| formula | system | functional | remark | oxygen-17 quadrupolar coupling C_Q [MHz] | electric-field-gradient (EFG) asymmetry η |
|---|---|---|---|---|---|
| low-density amorphous InGaZnO<sub>4</sub> (5.24 g/cm³) | O atom (bonded to 2 In and 1 Zn; 3.68 Å from the defect) at an O vacancy holding two H (charge 0; as two H on metals; the missing O was bonded to 2 Ga and 2 Zn; nearest metals Ga at 1.8 Å, Zn at 2.1 Å, Ga at 2.7 Å, Zn at 2.7 Å and Zn at 3.6 Å) | r2SCAN | such values missed their lab check; a learned potential made the glass; includes a lasting rearrangement of the glass | 3.53 | 0.48 |